* bare Cu(110), O atom (in C6H5CoO; bonded to C) of the adsorbed product of the step CoCp(CO)2 → Co(C5H5)(CO)* + CO*, coverage 0.93 per nm²: PBEsol ΔSCF on r2SCAN+rVV10 geometries (remark: not checked against measurements; the product may have lower forms) EB(O 1s) plus adsorbate-free surface work function, minus EB of O bonded to C in gaseous CoCp(CO)2 -3.24 eV
* α-cristobalite SiO2(101) with 4.9 single silanols per nm², reaction Zn-O-H* + SiH(NMe2)3 → Zn-O-SiH(NMe2)2* + HNMe2 (next cycle's ligand exchange; following O-H* + ZnMe2 → O-ZnMe* + CH4 and then O-ZnMe* + H2O → O-Zn(OH)* + CH4; the grafted Zn is bonded to one O and one OH of the surface), 1.63 nm² cell: HSE06-D3(BJ)//r2SCAN+rVV10 (remark: not checked against measurements; the reference surface relaxed to a lower form) overall reaction energy ΔE (isolated reactants → isolated products) -0.71 eV, ΔE from infinitely separated reactants to infinitely separated products for the best of the sites tested -0.95 eV
* tetragonal (P42/nmc) ZrO2 with uncompensated vacancies on 1.56% of the O sites, clamped to the polar phase's (111) plane at -2% biaxial strain, in its own lowest orientation, Zr32O63 cell: PBEsol (remark: the same calculation in r2SCAN+rVV10 missed its lab check) relative energy with respect to the ferroelectric Pca2_1 film 4.9 meV per formula unit
* Br/Si(100)-(2×1) (two Br per dimer, one on each atom), one impact of a neutral 50 eV Ar atom, incident along the surface normal, aim point 0.1 Å from the topmost Si, trajectory 0.77 Å from Br (2.1 Å above the top) and 0.10 Å from a top Si, T = 0 K, depth measured down from the topmost host atom (negative above): r2SCAN molecular dynamics (remark: one trajectory, not a mean) depth of the projectile at t = 24.8 fs -2.83 Å, depth of the projectile at t = 31.5 fs -2.62 Å, depth of the projectile at t = 56.5 fs -2.51 Å, depth of the projectile at t = 83.8 fs -2.88 Å, depth of the projectile at t = 118.8 fs -3.83 Å, depth of the projectile at t = 148.8 fs -5.02 Å
* uncovered Ni(100) surface, etch step CH3F(g) → CH3 (on 2 Ni) + F (on 2 Ni) (CH3F breaking its C-F bond), 0.96 nm² surface cell: rev-vdW-DF2//r2SCAN+rVV10 (remark: not checked against measurements; a lower path may exist) energy barrier from the adsorbed state 1.03 eV, TS energy relative to separated reactants 0.83 eV, activation barrier in the reverse direction 2.08 eV, overall energy barrier (largest energy rise from any state to any later state) 1.03 eV
* α-AlF3(01-12), six-coordinated site, reaction Al* + 3 F* + 2 Hhfac(g) → Al vacancy + AlF(hfac)2(g) + 2 HF(g) at a top Al atom (originally bonded to 6 F), 1.92 nm² surface cell: ωB97M-V//r2SCAN+rVV10 (remark: r2SCAN+rVV10 missed its lab check on which materials etch) overall reaction energy per atom removed 4.44 eV
* La-doped HfO2/SiO2/Si(001), Si atom (bonded to 2 O at 1.63 to 1.65 Å and 2 Si at 2.36 to 2.38 Å; bonded to the added O; 0.4 Å into the Si from the Si/SiO2 interface at the channel's lower face) at a Si dangling bond (backed by two Si and one O) with added OH (charge 0; 0.7 Å into the amorphous SiO2 from the Si/SiO2 interface at the channel's lower face) in a stack: HSE06 ΔSCF (remark: atoms' shifts narrowly missed their lab check; one small model of the interface; the frozen core made Si's shifts 12% too large in test molecules) Si 2p chemical shift relative to the same atom in the absence of the defect 0.46 eV
* layered hexagonal (held flat) AlN with Be on 8.33% of the cation sites and Zr on 8.33% of the cation sites, stress-free, one quasi-random Al40Be4Zr4N48 cell: PBEsol (remark: not checked against measurements) total energy difference with respect to the wurtzite phase 144.7 meV per formula unit